DFT results

When an O atom (bonded to 2 Ga and 1 Zn at 1.88 to 1.99 Å) in amorphous Ga-Zn-O with Ga:Zn = 2:1 (defect-free, quenched sample 7) is calculated with r²SCAN with semicore states (remark: such values missed their lab check; a learned potential made the glass), the quadrupole coupling C_Q of ¹⁷O is 2.69 MHz.
When an O atom (bonded to 3 Ga; 3.21 Å from the defect) at an O vacancy holding one H (charge +1; as H on metal; the missing O was bonded to 1 In and 2 Ga; nearest metals Ga at 1.7 Å, In at 2.1 Å, Ga at 2.3 Å, Ga at 3.2 Å and Ga at 3.4 Å) in amorphous In-Ga-O with In:Ga = 1:5 is calculated with LAK on r²SCAN geometries (remark: such values missed their lab check; a learned potential made the glass), the quadrupole coupling C_Q of ¹⁷O is 4.39 MHz.